MnSnMoO6 [P42nm] | r2SCAN+U | in-plane (ab) electron effective mass 1.6 mₑ | electron effective mass along [001] 1.3 mₑ
K2BaBr6 [#2] | r2SCAN+rVV10 | electron effective mass along an axis tilted 18 degrees from [1−10] 2.8 mₑ | electron effective mass along an axis tilted 13 degrees from [110] 15 mₑ | electron mass 6° off the ab-plane normal 47 mₑ